Computed values

La4S2TeSeH4 (C2/m, no. 12), biaxially strained by +2.4% in the (001) plane
functional: DFT (PBEsol)
ε(0): 16.0

Hf3Mn2In (Cmmm), on the lattice of Hf3Ti2In
functional: hybrid DFT (HSE06)
lowest zone-centre optic mode frequency (negative when imaginary): 88.74 1/cm

Cs3FrCl4 (Cmmm, no. 65)
functional: hybrid DFT (HSE06)
lowest zone-centre optic mode frequency (negative when imaginary): 29.05 1/cm

InScS2 (P63/mmc, no. 194)
functional: HSE03
atomic volume: 22.6 Å³/atom